Simulation summary

S migration by the vacancy mechanism in HfO2 (Pca21) (path: the lowest for long-range travel along one line, on O's site, paired with a vacancy of O, charge 0) was studied in r2SCAN meta-GGA (remark: a rival form or path lies close; not checked against measurements), where its rate of change of the diffusion barrier with equibiaxial tensile strain in the (001) plane equals -100 meV/% and its dE_m/dε (uniaxial stress ∥ [100], tensile ε > 0) equals -7 meV/%.
Within r2SCAN ΔSCF, the scandium–hydrogen complex (Sc_Mg–H_i) in magnesia (MgO) (charge 0, atom: O with 5 Mg at 2.10 to 2.14 Å and 1 Sc at 2.19 Å, 2.2 Å from the defect) (remark: such values missed their lab check) is found to have an O 1s BE shift vs. pristine crystal of 0.07 eV, an initial-state component of the oxygen 1s XPS chemical shift, referenced to the defect-free host of 0.27 eV and a final-state contribution to the O 1s core-level shift relative to the perfect crystal of -0.20 eV.